Simulation summary

a-InGaZnO4 obtained at a quenching rate of 3 K ps⁻¹, In atom (bonded to 6 O; 3.91 Å from the defect) at an O vacancy (charge +2; the missing O was bonded to 1 In, 1 Ga and 1 Zn; nearest metals Zn at 2.3 Å, Zn at 2.8 Å, Ga at 3.0 Å, Ga at 3.0 Å and In at 3.2 Å); HSE06 on r2SCAN geometries (remark: such values missed their lab check, which had only other elements; a learned potential made the glass); quadrupole coupling C_Q of ¹¹⁵In 214 MHz